First-principles data

AlAs3In2 in P3m1 (-2.4% uniaxial strain along [11-20]) was studied in GGA-PBE, where its computed band gap equals 0.00 eV.